Calculated properties

According to r2SCAN, an O atom (bonded to 1 In and 2 Ga; to 2 In and 2 Ga without the defect; 2.56 Å from the defect) at an O vacancy holding two H (charge 0; as two H on metals; the missing O was bonded to 2 In, 1 Ga and 1 Zn; nearest metals Ga at 1.7 Å, Zn at 2.1 Å, In at 2.5 Å, In at 2.8 Å and Ga at 2.9 Å) in amorphous InGaZnO4 of low density (5.53 g/cm³) (remark: not checked against measurements; a learned potential made the glass; with the core hole its sign may differ) has an initial-state O 1s binding-energy shift (relative to its element's mean in the defect-free film) of -0.12 eV and an initial-state O 1s binding-energy shift (relative to the same atom without the defect) of -0.19 eV.